First-principles data

When Zr4C2SbTe in #187 is calculated with DFT (r2SCAN), the phonon-limited resistivity at 300 K is 37.3 μΩ cm.

We ran DFT-PBEsol on V2WSi2 in #127 and found that its phonon-limited resistivity at 300 K is 58.7 μΩ cm.

We ran DFT (r2SCAN) on NiPd4Al5 in #123 (at the lattice parameters of NiCu4Al5) and found that its phonon-limited resistivity at 300 K is 6.0 μΩ cm.

We ran DFT-PBEsol on NbTiCN in #10 (at the lattice parameters of VTiCN) and found that its phonon-limited resistivity at 300 K is 15.8 μΩ cm.

We ran DFT (r2SCAN) on W3N in #182 and found that its phonon-limited resistivity at 300 K is 53.1 μΩ cm.

We ran DFT-PBEsol on Pt3In2Cu in P-3m1 and found that its phonon-limited resistivity at 300 K is 22.8 μΩ cm.

We ran DFT-PBEsol on HfV2N3 in P-6m2 and found that its phonon-limited resistivity at 300 K is 31.4 μΩ cm.

When LaScPt2Zn in #119 (at the lattice parameters of SrScPt2Zn) is calculated with DFT-PBEsol, the phonon-limited resistivity at 300 K is 55.5 μΩ cm.